First-principles data

Crystal & Symmetry & Case & Theory & Remark & Result \\
\hline
GdScFe4 & F-43m & at 12 GPa & GGA-PBEsol & not the ground state & density of states within about 0.2 eV of the Fermi level 0.898 states/eV per atom; spin polarisation near the Fermi level -16.45 %; largest spin moment on one atom 6.657 μB \\
hexagonal ordered W$_{0.25}$Mo$_{0.75}$Ru & #187 & - & MACE-MPA-0 (machine-learned potential) & - & volume 15 Å³/atom \\